DFT results

[DFT (r2SCAN)] TiCu2Au in F-43m: unscreened plasma energy of free electrons = 4.26 eV, lowest plasmon = 5.51 eV, plasmonic quality −ε1/ε2 at 633 nm = 0.11, sunlight absorbed by an opaque piece = 44 %, daylight through a 10 nm film = 31 %, mean interband ε2 from 800 to 2500 nm = 33
[DFT (r2SCAN)] trigonal KAg3Mn(CN)6 in P312, no. 149: electrons per atom (filled shells, K 3p) = 6.0, band centre from the valence band top (filled shells, K 3p) = -12.93 eV, electrons per atom (filled shells, Ag 4d) = 9.7, band centre from the valence band top (filled shells, Ag 4d) = -3.62 eV, electrons per atom (filled shells, Mn 3d) = 5.2, band centre from the valence band top (filled shells, Mn 3d) = -1.75 eV
[DFT (r2SCAN)] cubic NbV in Pm-3m, no. 221: interband ε2 (0.5 eV) = 73, interband ε2 (0.75 eV) = 58, interband ε2 (1 eV) = 30, interband ε2 (1.25 eV) = 22, interband ε2 (1.5 eV) = 22, interband ε2 (2 eV) = 22
[hybrid DFT (HSE06)] MnRhTiS4 in Cm: calculated gap of one spin = 1.42 eV
[DFT (r2SCAN)] monoclinic Y2Ru2Si2C in C2/m, no. 12: states at the Fermi level = 0.42 per eV per atom
[r²SCAN+rVV10] Ba6AuSe2I3 in C2/m: volume = 40.0 Å³/atom
[DFT (r2SCAN)] trigonal Sc2MgHf2 in P-3m1, no. 164: electrons outside the atoms per formula unit = 0.11
[r²SCAN+U+rVV10] orthorhombic Na5FeCl8 in Cmmm, no. 65: mean Bader basin volume (Na) = 9.0 Å³, mean Bader basin volume (Fe) = 9.2 Å³, mean Bader basin volume (Cl) = 33.8 Å³
[DFT (r2SCAN)] trigonal Sr3Cu4As4 in P-3m1, no. 164: interband ε2 (3 eV) = 9.5, interband ε2 (5 eV) = 7.0
[r²SCAN+rVV10] GdO(NO3) in Aem2: electrons per atom (filled shells, Gd 5d) = 1.2, band centre from the valence band top (filled shells, Gd 5d) = -2.58 eV, electrons per atom (filled shells, Gd 4f) = 7.1, band centre from the valence band top (filled shells, Gd 4f) = -2.28 eV, electrons per atom (filled shells, N 2p) = 1.8, band centre from the valence band top (filled shells, N 2p) = -8.12 eV
[DFT (r2SCAN)] SrIrF6·2H2O in P21/c: electrons per atom (filled shells, F 2p) = 5.6, band centre from the valence band top (filled shells, F 2p) = -4.57 eV
[DFT (r2SCAN)] rhombohedral Rb2ZnPu3O12 in R-3m, no. 166: volume = 16.9 Å³/atom